DFT results

| crystal | symmetry | theory | result |
|---|---|---|---|
| Na₂LiRhCl₆ | #146 | DFT-r2SCAN | hull distance 19 meV per atom; E_coh 3.28 eV atom⁻¹; density 2.59 g/cc |
| SrAg₃Au₂ | #191 | DFT-r2SCAN | bare Drude plasma energy 6.70 eV; unscreened plasma energy (minimum over polarisation directions) 5.45 eV; ħω of the lowest plasmon 3.20 eV; energy width of the transparent range above the plasmon 0.00 eV; Q_LSP (−ε′/ε″) at 633 nm 0.84; absorptance averaged over the solar spectrum in the opaque limit 28 % |
| ordered GeTe₀.₅Se₀.₅ | #160 | r²SCAN+rVV10 | average electron effective mass 0.23 m0 |
| SrCaZnBi2 | Cmc21 | r²SCAN+rVV10 | bulk modulus 38 GPa |
| C₂₁H₄₄LiN₃Si₂ | #1 | r²SCAN+rVV10 | shortest C–H bond length 1.09 Å; shortest C–N bond length 1.47 Å; shortest Si–N bond length 1.68 Å; shortest Li–N bond length 1.89 Å |
| Y₂Pt₄Ge₃Si | #115 | DFT-r2SCAN | ε2 at 3 eV excluding the intraband (Drude) term 11; ε2 at 5 eV excluding the intraband (Drude) term 7.9 |
| RbCeZnS₃ | #63 | r²SCAN+rVV10 | magnetic moment 0.00 Bohr magnetons per atom |
| TiRhIrZn | #216 | DFT-r2SCAN | ε2 at 0.5 eV excluding the intraband (Drude) term 52; ε2 at 0.75 eV excluding the intraband (Drude) term 47; ε2 at 1 eV excluding the intraband (Drude) term 42; ε2 at 1.25 eV excluding the intraband (Drude) term 38; ε2 at 1.5 eV excluding the intraband (Drude) term 36; ε2 at 2 eV excluding the intraband (Drude) term 21 |